Calculations on the reaction MoOF4 → MoOF3* + F* at a full inhibitor layer of acetylacetone (enol) (bound by Hacac → C5H7O2* + ½ H2; 3.3 per nm²), less one molecule per cell, on clean molybdenum (110) surface (1.54 nm² of surface per supercell) with r2SCAN+rVV10 (remark: not checked against measurements) yield a reaction energy before product desorption, relative to the separated reactants of -3.31 eV.

Calculations on the reaction CH3CH2C* → CH3CHC* + H* on Ni/Si-terminated NiSi(010) (axes b < a < c) with optB88-vdW//rev-vdW-DF2 (remark: not checked against measurements) yield a reaction energy E_rxn, non-interacting separate adsorbates of -0.18 eV.

With rev-vdW-DF2, we obtain for HCHO(a) → HCO(a) + H(a) on the Si-terminated (112) face of the tetragonal polymorph of WSi₂ (remark: not checked against measurements) a reaction energy E_rxn, non-interacting separate adsorbates of 0.17 eV.

Calculations on the reaction CpH* → (Cp)* + H* on Si-terminated ZrSi2(021) (axes c < a < b) with rev-vdW-DF2 (remark: not checked against measurements) yield a reaction energy E_rxn, non-interacting separate adsorbates of -0.04 eV.

Calculations on the reaction [C4H12NSi]H* + Hf(NMe2)4 → [C4H12NSi]Hf(NMe2)3* + HNMe2 (Hf(NMe2)4 = tetrakis(dimethylamido)hafnium) at a full inhibitor layer of bis(dimethylamino)dimethylsilane (bound by SiMe2(NMe2)2 + 2 H* → SiC4H13N* + C2H7N; 2.0 per nm²) on amorphous WO3 with 4.1 OH per nm² (a model of tungsten's native oxide) (1.46 nm² cell) with r2SCAN+rVV10 (remark: not checked against measurements; one patch of a glass that a learned potential made; other bonds change too; the reference layer relaxed to a lower form) yield a reaction energy before product desorption, relative to the separated reactants of -1.42 eV and a ΔE, separated reactants → separated products of -0.30 eV.

With PBE0-D3(BJ) on r2SCAN+rVV10 geometries, we obtain for the reaction Si-CH3 + HF → Si-F + CH4 of one molecule with one Si-CH3 bond in a-SiC:H with 42 at.% H (modeled as Si₄₀C₄₄H₆₀) (at one 1.89 Å bond picked for a low product, with the attacked Si bonded to 4 C, and the leaving C to 3 H and 1 Si at angles of 104°, 109° and 122° to the bond) (remark: the same calculation in r2SCAN+rVV10 missed its lab check on reaction energies; the glass is a bond-switching model) an overall reaction energy from the separated molecule and glass to the reacted glass and gaseous by-product (negative if exothermic) of -1.68 eV.

With optB88-vdW//rev-vdW-DF2, we obtain for NH* dissociation into H* and N* on Ru(0001) with 5.9 preadsorbed NH per nm² (slab area 1.02 × 10⁻¹⁴ cm² per cell) (remark: not checked against measurements) a reaction energy E_rxn, non-interacting separate adsorbates of -0.06 eV.

With rev-vdW-DF2, we obtain for NH₃(ad) + Cl(ad) → NH₂(ad) + HCl(ad) on PtSi(011) (Si termination, b < a < c) (remark: not checked against measurements) a reaction energy E_rxn, non-interacting separate adsorbates of 1.34 eV.

With rev-vdW-DF2, we obtain for MoO₂Cl₂(a) → MoO₂Cl(a) + Cl(a) on the Si-terminated (112) face of the tetragonal polymorph of MoSi₂ (remark: this method puts whole depositions too far uphill; the surface itself rearranges) a reaction energy E_rxn, non-interacting separate adsorbates of -1.05 eV.

With rev-vdW-DF2, we obtain for the reaction Al(Me-amd)(CH3)* → Al(CH3)* + Me-amd* on Al-terminated RuAl(100) (Me-amd: N,N'-dimethylacetamidinate) (remark: this method puts whole depositions too far uphill) a reaction energy E_rxn, non-interacting separate adsorbates of 0.42 eV.

With optB88-vdW//r2SCAN+rVV10, we obtain for the reaction N-H* + Ru(tmm)(CO)3 → N-Ru(CO)3(tmm·H)* (Ru(tmm)(CO)3 = tricarbonyl(trimethylenemethane)ruthenium) at a full inhibitor layer of trichloro(propyl)silane (bound by Si(nPr)Cl3 + H* → SiC3H7Cl2* + HCl; 2.6 per nm²) on amorphous Si₃N₄ surface with 4.3 NH₂ nm⁻² and 4.3 NH nm⁻² (1.16 nm² of surface per supercell) (remark: not checked against measurements; its edge-sharing tetrahedra may be unusually reactive; one patch of a glass that a learned potential made; the slab has a lower form) a reaction energy before product desorption, relative to the separated reactants of 1.93 eV.

Calculations on the etch step *IrF4 + *F → IrF5(g) (the Ir is an adatom, and takes F from the terrace) on Ir(111) with 8.8 F per nm² on its terrace (1.02 nm² cell) with RPBE//r2SCAN+rVV10 (remark: not checked against measurements; its electronic state is in doubt; the initial surface has a lower form; the open-shell product is less sure) yield a ΔE_rxn including desorption of the products of 1.28 eV.

Calculations on the reaction P-O + NH3 → P-NH2 + H-O of one molecule with one P-O bond in glassy phosphosilicate network of composition Si₃₂P₄O₇₄ with 0.125 P atoms per Si (one site selected for a low-lying product, d(P–O) = 1.58 Å, ∠P–O–Si = 147°, attacked P with 4 O neighbors, leaving O with 1 P and 1 Si) with PBE0-D3(BJ) on r2SCAN+rVV10 geometries (remark: the same calculation in r2SCAN+rVV10 missed its lab check on reaction energies; the glass is a bond-switching model) yield an energy change on reaction, starting from the free gas and the gas-free glass (negative when favoured) of -0.56 eV.

Calculations on the reaction Ru(acac)2* → Ru(acac)* + acac* on Ru/Si-terminated CsCl-type RuSi(110) (acac: acetylacetonate) with RPBE//rev-vdW-DF2 (remark: this method puts whole depositions too far uphill) yield a reaction energy E_rxn, non-interacting separate adsorbates of -0.53 eV.

Calculations on the reaction CCCHCO* → CHCC* + CO* on Co(0001) with RPBE//rev-vdW-DF2 (remark: not checked against measurements) yield a reaction energy E_rxn, non-interacting separate adsorbates of -0.38 eV.

Calculations on loss of one H atom from adsorbed CH₃CH to the surface, forming CH₃C* and H*, on Si-terminated NiSi₂(111) with optB88-vdW//rev-vdW-DF2 (remark: not checked against measurements) yield a reaction energy E_rxn, non-interacting separate adsorbates of 0.49 eV.

With r2SCAN+rVV10, we obtain for the reaction Si-C + HF → Si-F + H-C of one molecule with one Si-C bond in amorphous SiCN:H dielectric whose H atomic fraction is 39% (represented by Si₃₆N₂₂C₂₈H₅₄) (lowest located in a site search for this bond type) (remark: this method missed its lab check on reaction energies; the glass is a bond-switching model) an energy change on reaction, starting from the free gas and the gas-free glass (negative when favoured) of -2.65 eV.

With ωB97M-V//r2SCAN+rVV10, we obtain for the reaction CF3C2H4SH → C3H4F3S* + H* (by S-H scission) on OH-terminated amorphous HfO₂ (6.7 OH nm⁻²) (1.19 nm² of surface per supercell) (remark: not checked against measurements; one patch of a glass that a learned potential made; the product is barely a minimum) a reaction energy before product desorption, relative to the separated reactants of -0.96 eV.

With rev-vdW-DF2, we obtain for the reaction cyclo[CH(O)CH2CH2CHCHCH]* → cyclo[CCHCH(O)CH2CH2CH]* + H* on W(110) (remark: not checked against measurements) a reaction energy E_rxn, non-interacting separate adsorbates of -0.58 eV.

Calculations on the etch step (*O)2SiF2 + Cl2(g) → (*O)SiClF2 + *OCl (Cl2 breaking the Si-O back bond) on α-quartz SiO2(0001) with 9.7 geminal silanols per nm² (1.44 nm² cell) with r2SCAN+rVV10 (remark: not checked against measurements; a ligand bridges two atoms, which the equation doesn't show) yield a product energy relative to the separated reactants of 1.98 eV.

Calculations on the reaction SiH2I* → SiH2* + I* on Si-terminated Mo3Si(110) with r2SCAN+rVV10//rev-vdW-DF2 (remark: not checked against measurements) yield a reaction energy E_rxn, non-interacting separate adsorbates of -0.52 eV.

Calculations on the etch step (*Si)SiCl3 + *Si-Cl → *Si-*Si + SiCl4(g) (SiCl4 leaving, with a neighbour's Cl; once the site has reacted with 2 Cl2) on Si(100)-(2×1) passivated with one Cl per dimer atom (two per dimer) (periodic surface cell, 1.18 nm² in area) with HSE06-D3(BJ)//r2SCAN+rVV10 (remark: not checked against measurements; includes the strain of a crowded layer) yield a reaction energy (to separated products), optimal site found of -0.73 eV and a ΔE_rxn before desorption of the products of -0.51 eV.

Calculations on the reaction [C2H6N]* + Ru(chd)(CO)3 → [C2H6N]Ru(chd)(CO)2* + CO (Ru(chd)(CO)3 = tricarbonyl(1,3-cyclohexadiene)ruthenium) at a full inhibitor layer of bis(dimethylamino)dimethylsilane (bound by SiMe2(NMe2)2 → SiC4H12N* + C2H6N*; 1.1 per nm²), less one molecule per cell, on clean (100)-oriented TiN surface (1.78 nm² of surface per supercell) with optB88-vdW//r2SCAN+rVV10 (remark: not checked against measurements) yield a reaction energy before product desorption, relative to the separated reactants of 0.57 eV and a ΔE, separated reactants → separated products of 0.75 eV.

Calculations on OSiO(ads) → SiO(ads) + O(ads) on the Rh(211) surface with r2SCAN+rVV10//rev-vdW-DF2 (remark: not checked against measurements; the slab's lower magnetic state isn't used) yield a reaction energy E_rxn, non-interacting separate adsorbates of 0.39 eV.